Computed values

r²SCAN gives Al3P2As (space group Pmm2) (+3.6% shear strain between [001] and [100]) a calculated min. direct gap of 1.698 eV.

GGA-PBEsol predicts that MoW2O9 (space group Cmmm) (-1.5% uniaxial strain along [001]) has an atomic volume of 15 Å³/atom.

MACE-MPA-0 (machine-learned potential) gives NiMoP<sub>2</sub> (space group P6<sub>3</sub>/mmc) (uniaxially strained by -1.2% along [0001]) an atomic volume of 13 Å³/atom.

PET-OMAD-S (machine-learned potential) gives Hf3Zr2N5 (space group Immm) (+1% biaxial strain in the (100) plane) an atomic volume of 12 Å³/atom.

GGA-PBEsol predicts that Al<sub>3</sub>Ga<sub>3</sub>N<sub>4</sub>As<sub>2</sub> (space group Amm2) has an atomic volume of 15 Å³/atom.

GFN1-xTB (tight binding) predicts that indium monoarsenide ((111) in-plane biaxial strain of +2.4%, no out-of-plane cell relaxation) has an E(ε) − E(0) of 11.24 meV atom⁻¹ and a mean in-plane normal stress in the tension-positive convention of 2.529 GPa.

GGA-PBE predicts that NbPCl (space group P-6m2) has a N(E) within ~0.4 eV of E<sub>F</sub> of 0.644 states/eV per atom.

GGA-PBEsol predicts that lead zirconate titanate 50/50 (space group R3m) has a calculated bandgap of 2.6 eV.

In the lab, MoSe2 (P63/mmc) shows an electron mass of 0.8 m_e (monolayer). LDA (VWN) predicts that 3R-MoSe2 (space group R3m) (+1.5% biaxial strain in the (0001) plane, other dimensions held) has an electron band mass of 0.62 m₀.

PET-OMat-S (machine-learned potential) predicts that BST 50/50 (space group Amm2) (under biaxial strain of +1.5% in the (001) plane) has an atomic volume of 13 Å³/atom.

r²SCAN+D3(BJ) predicts that β-trigermanium tetranitride (space group P6<sub>3</sub>/m) (under biaxial strain of +2% in the (0001) plane) has an atomic volume of 13 Å³/atom.

PET-MAD-S 1.6 (machine-learned potential) predicts that TiWAl<sub>6</sub> (space group C2/m) (uniaxially strained by -1.5% along [010]) has an atomic volume of 15 Å³/atom.

WC gives Hf<sub>4</sub>Al<sub>2</sub>CN (space group P-3m1) a N(E) within ~0.2 eV of E<sub>F</sub> of 0.350 states/eV per atom.

GGA-PBEsol predicts that Li<sub>2</sub>I<sub>3</sub> (space group R-3c) has a volumetric mass density of 4.597 g/cm³, a mean nearest-neighbour (NN) spacing of 2.825 Å, an a of 7.383 Å, a unit-cell edge length c of 18.12 Å and a Li-site bond length averaged over the 6 nearest neighbours of 2.884 Å.

GGA-PBE gives a 2D form of moly disulfide (remark: without LO-TO splitting) a top zone-centre optical mode of 459 cm^-1.

LDA predicts that ruthenium monosilicide (space group P6<sub>3</sub>/mmc) (4.5 GPa) (remark: doubtful: it includes the strain energy of another functional's geometry) has a relative enthalpy ΔH vs. the P213 polymorph of 287.8 meV atom⁻¹.